DFT results

* H-decorated O vacancy near the interface of amorphous Al₂O₃ on amorphous SiO₂, a-Al₂O₃ side of interface 1, d = 2.1 Å: r²SCAN (remark: one site in one model; a metastable level in HSE06; the glass itself may hold the carrier; the same calculation in HSE06 missed its lab check) (+1/0) charge transition level above the a-Al₂O₃ VBM 4.06 eV